Compound, Symmetry, Theory, Lowest optical phonon at the zone centre (negative if imaginary) [cm⁻¹]
Ti2Ni3Cu3, R32, EAM (force field), 56.55
Fe3Ir8, "C2/m, no. 12", PET-OMat-S (machine-learned potential), 85.71